Calculated properties

Task: estimate the SevenNet-0 (machine-learned potential) result for Mn5Cr (space group Cmmm).
Answer: lowest optical phonon frequency at Γ (imaginary shown as negative) 37.11 cm⁻¹

Task: estimate the MACE-MPA-0 (machine-learned potential) result for Rh$_4$CoNiAl$_6$ (space group C2/m).
Answer: lowest optical phonon frequency at Γ (imaginary shown as negative) 127.6 cm⁻¹

Q: What does r²SCAN+D3(BJ)-ATM give for RbLiAg2Se2 (space group C2/m)?
A: The lowest optical phonon frequency at Γ (imaginary shown as negative) is 32.26 cm⁻¹, the relative permittivity ε$_r$ (electronic contribution, averaged over directions) is 4.299 and the directionally averaged long-wavelength refractive index is 2.074.

Q: What does MACE-MPA-0 (machine-learned potential) give for BaGaO3 (space group Pm-3m)?
A: The lowest optical phonon frequency at Γ (imaginary shown as negative) is 145.6 cm⁻¹.

Q: What does EAM (force field) give for WTaPd4 (space group P4/mmm) (remark: doubtful: it relaxed to a cell whose proportions differ from the given one's by over 8%)?
A: The lowest optical phonon frequency at Γ (imaginary shown as negative) is 40.69 cm⁻¹.

In experiments on unstrained HfSiO4 (phase not stated), the electronic permittivity is 3.8.
Q: What does DFT (PBEsol) give for HfSiO$_4$ (space group F$\bar{4}$3m) (+2.4% [110] uniaxial strain, lateral dimensions fixed)?
A: The lowest optical phonon frequency at Γ (imaginary shown as negative) is 95.65 cm⁻¹, the relative permittivity ε$_r$ (electronic contribution, averaged over directions) is 2.261 and the directionally averaged long-wavelength refractive index is 1.504.

Q: What does SevenNet-l3i5 (machine-learned potential) give for Y$_2$OsPt$_3$Si$_4$ (space group P$\bar{4}$m2)?
A: The lowest optical phonon frequency at Γ (imaginary shown as negative) is 55.74 cm⁻¹.

Task: estimate the DFT (r2SCAN) result for PuIr$_3$B$_2$ (space group P6/mmm) (biaxially strained by +2.4% in the (0001) plane, cell otherwise fixed) (remark: doubtful).
Answer: lowest optical phonon frequency at Γ (imaginary shown as negative) 73.86 cm⁻¹

Q: What does PET-OMat-S (machine-learned potential) give for MnNi5Pd2 (space group I4/mmm)?
A: The lowest optical phonon frequency at Γ (imaginary shown as negative) is 122.6 cm⁻¹.

Q: What does MACE-MPA-0 (machine-learned potential) give for CoInCu4 (space group Pm)?
A: The lowest optical phonon frequency at Γ (imaginary shown as negative) is 49.03 cm⁻¹.

Task: estimate the DFT (PBEsol) result for V$_2$NbCo$_3$ (space group P4/mmm).
Answer: lowest optical phonon frequency at Γ (imaginary shown as negative) 112.4 cm⁻¹

Q: What does HSE03 give for YCo$_2$Mg$_3$ (space group P6/mmm)?
A: The lowest optical phonon frequency at Γ (imaginary shown as negative) is 84.28 cm⁻¹.